CuScSnS3 in Pnma, orthorhombic was studied in HSE06, where its magnetic moment equals 0.00 μB per atom.
Sn6SiO8 in F-43m, cubic was studied in r2SCANh, where its magnetic moment equals 0.00 μB per atom.
NaSrHfSbO6 in F-43m, cubic was studied in r²SCAN, where its magnetic moment equals 0.00 μB per atom.
Within r²SCAN, NaVO2 in R-3m, rhombohedral (remark: the magnetic order is undecided) is found to have a magnetic moment of 0.00 μB per atom.
Within r²SCAN, Ca2Mn3O8 in C2/m, monoclinic is found to have a magnetic moment of 0.00 μB per atom.
Within r²SCAN, YCoGa2 in Cmcm, orthorhombic is found to have a magnetic moment of 0.00 μB per atom.
CaGa2O4 in Fd-3m, cubic was studied in r2SCAN+U, where its magnetic moment equals 0.00 μB per atom.
Within r²SCAN, Er3CSe2 in Immm, orthorhombic (remark: 4f moments left out) is found to have a magnetic moment of 0.00 μB per atom.